Calculated properties

HISS run on HgCd5SeTe5 (space group P3m1) finished: calculated largest energy gap near the Fermi level = 1.183 eV, calculated energy gap between occupied and unoccupied states = 1.183 eV
MACE-MPA-0 (machine-learned potential) run on In4Ir6Sc3Zr (space group Pm) finished: average volume per atom = 18.8 Å³/atom
PBEsol run on InCu8Mg3 (space group Cm) finished: D(E) averaged from about 0.4 eV below to about 0.4 eV above EF = 0.393 states/eV per atom
r2SCAN+SOC run on ZnPt6Sc (space group P4/mmm), cadmium substitutional on zinc (Cd_Zn), 1 in every 4 substituted finished: D(E) averaged from about 0.4 eV below to about 0.4 eV above EF = 0.676 states/eV per atom
r2SCAN-L run on SnZrTe4 (space group Imma), neutral tellurium-site vacancy (V_Te) (next to 2 Sn and 1 Zr), supercell size: 24 atoms, reference: pure elements (remark: doubtful: it includes the strain energy of another functional's geometry) finished: E_form = 0.53 eV
HISS run on OII-HfO2, tellurium substitutional on hafnium (Te_Hf), 1 in every 8 substituted finished: calculated largest energy gap near the Fermi level = 4.883 eV, calculated energy gap between occupied and unoccupied states = 4.883 eV [experimental value: undoped HfO2 (monoclinic, P21/c): band gap = 5.7 eV]
LDA run on Ni5SiSeS (space group Cmcm) finished: D(E) averaged from about 0.4 eV below to about 0.4 eV above EF = 0.557 states/eV per atom
vdW-DF2 run on SnInNi6 (space group P-6m2), neutral carbon in an interstitial position (C_i), periodic cell with 24 atoms finished: D(E) averaged from about 0.4 eV below to about 0.4 eV above EF = 0.699 states/eV per atom
HSE06 run on Zn3Ag3Mg, (0001) film, roughly 9 angstroms thick, using the ordered phase's crystallographic axes finished: D(E) averaged from about 0.2 eV below to about 0.2 eV above EF = 0.349 states/eV per atom
HSE06 run on Mo4ZrY (space group F-43m) finished: D(E) averaged from about 0.4 eV below to about 0.4 eV above EF = 0.728 states/eV per atom
PBEsol run on Ti2NbSiC4 (space group P3m1) finished: bulk modulus B = 186 GPa
LAK run on Rh5V3 (space group Amm2) finished: D(E) averaged from about 0.4 eV below to about 0.4 eV above EF = 0.944 states/eV per atom
rev-vdW-DF2 run on Nb3MoAl2C2 (space group P3m1), Cr substituting for Nb (site 1 of 3), 1 in 12 finished: D(E) averaged from about 0.4 eV below to about 0.4 eV above EF = 0.452 states/eV per atom
PBEsol run on HgCd2MgS4 (space group I-42m), phosphorus substitutional on sulfur (P_S), 1 in every 16 substituted finished: calculated energy gap between occupied and unoccupied states = 0.000 eV
r2SCAN+rVV10+SOC run on Ge3Si3C4 (space group Imm2) finished: D(E) averaged from about 0.4 eV below to about 0.4 eV above EF = 0.123 states/eV per atom
PBEsol run on Ti2CN (space group P-1) finished: D(E) averaged from about 0.4 eV below to about 0.4 eV above EF = 0.311 states/eV per atom